Formula  Space group  Functional  Bulk modulus [GPa]
Ba2ZnZrS5  Cmc2_1, no. 36  r2SCAN+rVV10  52